Calculated properties

TaNb3Pt (space group Cm); r²SCAN; formation energy -0.30 eV per atom
Mo2GaC MAX phase; PET-OMAD-S (machine-learned potential); formation energy -0.19 eV per atom